Computed values

- Ta2PdAuAl2 in C2/m: r2SCAN average of the 6 shortest interatomic distances from the Au site 2.574 Å